Calculated properties

| Compound | Symmetry | System | Theory | Remark | Result |
|---|---|---|---|---|---|
| CaAg2 | Imma | Y substituting for Ca, 1 in 8 | PET-OMAD-S (machine-learned potential) | - | energy of substitution -0.01 eV |
| Y3NbRu4 | No. 123 | - | DFT-PBEsol | - | V/N 18.0 Å^3/atom |
| USbTe | No. 129 | neutral Sb-on-Te antisite, 24-site supercell, all Δμ = 0 relative to the elemental phases | DFT (LDA) | doubtful: it includes the strain energy of another functional's geometry | formation enthalpy 0.70 eV |
| TiCo3 | C2/m | - | DFT-PBEsol | - | density of states within about 0.4 eV of the Fermi energy 1.279 states/eV per atom; spin polarization near the Fermi level -46.76 %; largest on-site spin moment 1.062 μ_B |